With r2SCAN meta-GGA, we obtain for YFe<sub>4</sub>Ge<sub>2</sub> (100) [#136] (7.1 Å film) (remark: doubtful: it includes the strain energy of another functional's geometry) a surface energy of 1.8 J/m2. With PET-OMat-S (machine-learned potential), we obtain for MgZn<sub>2</sub>Se<sub>3</sub> (100) [#119] (6.1 Å film) a surface energy of 0.4 J/m2. Calculations on TaNb<sub>2</sub> (001) [#139] (14.8 Å film) with r2SCAN meta-GGA yield a surface energy of 2.4 J/m2. Calculations on BaCuBSe<sub>3</sub> (100) [#12] (15.4 Å film) with rev-vdW-DF2 (remark: doubtful: it includes the strain energy of another functional's geometry) yield a surface energy of 0.5 J/m2. With PET-OMat-S (machine-learned potential), we obtain for Zn<sub>6</sub>S<sub>5</sub>Se (100) [#5] (5.7 Å film) a surface energy of 0.4 J/m2. Calculations on CaRuNiGa<sub>2</sub> (100) [#119] (4.1 Å film) with HSE06 hybrid DFT (remark: doubtful: it includes the strain energy of another functional's geometry) yield a surface energy of 1.4 J/m2. With HSE06 hybrid DFT, we obtain for RhCoNiAl<sub>3</sub> (11-20) [#156] (6.1 Å film) (remark: doubtful: it includes the strain energy of another functional's geometry) a surface energy of 2.0 J/m2. Calculations on the (110) surface of Pd2Au2Ag3 [C2/m] (3.7 Å film) with SCAN+rVV10 (remark: doubtful: it includes the strain energy of another functional's geometry) yield a surface energy of 1.7 J/m2. With r2SCAN meta-GGA, we obtain for V<sub>4</sub>C<sub>3</sub> (11-20) [#166] (7.2 Å film) a surface energy of 3.4 J/m2. With HSE06 hybrid DFT, we obtain for UCu<sub>2</sub>Ge<sub>2</sub> (100) [#139] (4.0 Å film) (remark: doubtful: it includes the strain energy of another functional's geometry) a surface energy of 1.5 J/m2. Calculations on MgYAu<sub>2</sub>Zn<sub>2</sub> (11-20) [#164] (6.7 Å film) with r2SCAN meta-GGA yield a surface energy of 1.3 J/m2. With GGA-PBEsol, we obtain for Ga<sub>2</sub>BAs<sub>2</sub>Sb (100) [#44] (5.8 Å film) a surface energy of 0.8 J/m2. Calculations on SrMgPtGa<sub>2</sub> (100) [#44] (8.7 Å film) with r2SCAN+SOC (remark: doubtful: it includes the strain energy of another functional's geometry) yield a surface energy of 1.0 J/m2. With r2SCAN+rVV10, we obtain for the (101) surface of Fe4Rh5Cu [P4/mmm] (5.8 Å film) (remark: doubtful: it includes the strain energy of another functional's geometry) a surface energy of 2.8 J/m2. Calculations on V<sub>4</sub>WRu (101) [#123] (11.3 Å film) with vdW-DF3-opt1 (remark: doubtful: it includes the strain energy of another functional's geometry) yield a surface energy of 3.3 J/m2. Calculations on RhCo (110) [#123] (9.2 Å film) with HSE06 hybrid DFT (remark: doubtful: it includes the strain energy of another functional's geometry) yield a surface energy of 1.9 J/m2. With GGA-PBEsol, we obtain for Ti<sub>4</sub>TaAl<sub>5</sub> (110) [#123] (5.9 Å film) a surface energy of 2.0 J/m2. Calculations on the (100) surface of SrMnSi [P4/nmm] (3.9 Å film) with PBEsol+SOC yield a surface energy of 1.2 J/m2. Calculations on Ag<sub>2</sub>In (100) [#62] (11.9 Å film) with HSE06 hybrid DFT (remark: doubtful: it includes the strain energy of another functional's geometry) yield a surface energy of 0.8 J/m2. Calculations on NiCu<sub>3</sub> (100) [#139] (3.6 Å film) with WC (remark: doubtful: it includes the strain energy of another functional's geometry) yield a surface energy of 2.3 J/m2. With HSE06 hybrid DFT, we obtain for UCuGe (11-20) [#187] (4.1 Å film) (remark: doubtful: it includes the strain energy of another functional's geometry) a surface energy of 1.6 J/m2. With PET-MAD-S 1.6+D3(BJ) (machine-learned potential), we obtain for ZrPtSi (10-10) [#189] (9.5 Å film) a surface energy of 2.5 J/m2. With r2SCAN meta-GGA, we obtain for Pd<sub>4</sub>AuSn (110) [#12] (10.7 Å film) a surface energy of 1.5 J/m2. Calculations on SrAg<sub>2</sub>Te<sub>2</sub> (11-20) [#164] (13.9 Å film) with HISS (remark: doubtful: it includes the strain energy of another functional's geometry) yield a surface energy of 0.4 J/m2.